Computed values

- ordered In$_{0.25}$Ga$_{0.75}$Sb (R3m), Te$_\text{Sb}$ defect (site 2 of 4), 1 in 16: DFT (PBEsol) (remark: doubtful: it includes the strain energy of another functional's geometry) substitution energy 0.0 eV